| crystal | symmetry | theory | convex hull distance ΔE$_{hull}$ [meV atom⁻¹] | energy of cohesion [eV/atom] | D$_{calc}$ [g/cm3] | formation energy with SOC [eV/atom] |
|---|---|---|---|---|---|---|
| Hf2(CN2)N2 | P-3m1 | r2SCAN meta-GGA | 0.0 | 6.94 | 8.21 | -1.289 |